DFT results

At the r2SCAN meta-GGA level, NiPS in Pmn21 shows a field gradient Vzz (S) of 9.00 ×10²¹ V/m², a field gradient's asymmetry (S) of 0.74, a quadrupole coupling size (S) of 15.1 MHz and a highest NQR line (S) of 8.21 MHz.
At the r2SCAN meta-GGA level, GdEr4Al15 in R-3m shows a field gradient Vzz (Gd) of 7.69 ×10²¹ V/m², a field gradient's asymmetry (Gd) of 0.01, a quadrupole coupling size (Gd) of 236 MHz and a highest NQR line (Gd) of 118 MHz.
According to r2SCAN meta-GGA, LaZr2Zn in P4mm has a field gradient Vzz (La) of -20.4 ×10²¹ V/m², a field gradient's asymmetry (La) of 0.00, a quadrupole coupling size (La) of 102 MHz, a highest NQR line (La) of 21.8 MHz, a field gradient Vzz (Zn) of -1.92 ×10²¹ V/m² and a field gradient's asymmetry (Zn) of 0.00.
At the r2SCAN meta-GGA level, Sr6ZnIn in I4/mmm shows a field gradient Vzz (Zn) of -1.52 ×10²¹ V/m², a field gradient's asymmetry (Zn) of 0.00, a quadrupole coupling size (Zn) of 4.49 MHz, a highest NQR line (Zn) of 1.35 MHz, a field gradient Vzz (In) of 2.04 ×10²¹ V/m² and a field gradient's asymmetry (In) of 0.00.
According to r2SCAN meta-GGA, Tl2CeF6 in Immm has a field gradient Vzz (Tl) of -3.70 ×10²¹ V/m², a field gradient's asymmetry (Tl) of 0.48, a field gradient Vzz (Ce) of 11.3 ×10²¹ V/m² and a field gradient's asymmetry (Ce) of 0.98.
At the r²SCAN+rVV10 level, C2H16N4O18P2U2 in P-1 shows a field gradient Vzz (U) of 103 ×10²¹ V/m², a field gradient's asymmetry (U) of 0.26, a field gradient Vzz (C) of 3.87 ×10²¹ V/m², a field gradient's asymmetry (C) of 0.36, a field gradient Vzz (P) of -1.54 ×10²¹ V/m² and a field gradient's asymmetry (P) of 0.44.
According to r²SCAN+rVV10, C23H19N3S2 in C2 has a field gradient Vzz (S) of -21.1 ×10²¹ V/m², a field gradient's asymmetry (S) of 0.79, a quadrupole coupling size (S) of 35.4 MHz and a highest NQR line (S) of 19.5 MHz.
According to r2SCAN meta-GGA, Y5SeS5 in C2/m has a field gradient Vzz (Se) of 1.34 ×10²¹ V/m² and a field gradient's asymmetry (Se) of 0.28.
At the r2SCAN meta-GGA level, ZnBeS2 in Pna21 shows a field gradient Vzz (Zn) of 0.52 ×10²¹ V/m², a field gradient's asymmetry (Zn) of 0.75, a quadrupole coupling size (Zn) of 1.53 MHz, a highest NQR line (Zn) of 0.423 MHz, a field gradient Vzz (Be) of 0.027 ×10²¹ V/m² and a field gradient's asymmetry (Be) of 0.36.
At the r2SCAN meta-GGA level, γ0-lithium zinc orthosilicate shows a field gradient Vzz (Zn) of 3.08 ×10²¹ V/m², a field gradient's asymmetry (Zn) of 0.65, a quadrupole coupling size (Zn) of 9.09 MHz, a highest NQR line (Zn) of 2.55 MHz, a field gradient Vzz (Si) of -0.34 ×10²¹ V/m² and a field gradient's asymmetry (Si) of 0.27.
According to r2SCAN meta-GGA, BaAl4O7 in Pmn21 has a field gradient Vzz (Ba) of 6.21 ×10²¹ V/m², a field gradient's asymmetry (Ba) of 0.55, a quadrupole coupling size (Ba) of 35.4 MHz and a highest NQR line (Ba) of 18.6 MHz.
According to r2SCAN meta-GGA, Sr2Zn2AsP2 in C2/m has a field gradient Vzz (As) of 29.9 ×10²¹ V/m², a field gradient's asymmetry (As) of 0.60, a quadrupole coupling size (As) of 225 MHz and a highest NQR line (As) of 119 MHz.